First-principles data

Crystal; Space group; System; Theory; Remark; Result
hexagonal SiC (silicon carbide); P63mc, hexagonal; boron occupying the carbon site at a single Shockley fault with (3,1) stacking on the (0001) plane, 4H polytype, Zhdanov notation read towards the Si face, charge state -1, referenced to its bulk cubic site on the lower-energy side of the polar fault; r²SCAN (VASP); "not checked against measurements; uncertain by about 0.005 eV from the potential step across the fault"; "site energy at 0.9 Å from the fault center toward the cation face (cubic stacking) -0.053 eV; site energy E_site in cubic (ABC) stacking at a distance of 1.6 Å from the central plane of the fault in the anion-face direction 0.038 eV; site energy at 3.5 Å from the fault center toward the cation face (hexagonal stacking) -0.012 eV; site energy at 4.1 Å from the fault center toward the anion face (hexagonal stacking) 0.083 eV; site energy at 14.2 Å from the fault center toward the anion face (hexagonal stacking) 0.085 eV"
β-Si3N4(0001) surface terminated with 6.0 NH2 and 6.0 NH per nm²; -; "band of the wag of NH2 bonded to Hf and Si (the lower in wavenumber of 2 such; one mode per cell) at the reacting site after the step N-HfCl3* + NH3 → N-HfCl2(NH2)* + HCl (earlier: HfCl4 binds at N-H and loses Cl as HCl), simulation cell of 1.5 nm²"; PBEsol; "not checked against measurements; the product may have lower forms"; IR band intensity per simulation cell (electric field along the surface normal) 83 km/mol